Calculated properties

CaB2O4 in P21/c / r2SCAN / lowest direct bandgap of the r²SCAN bands used as model input 7.24 eV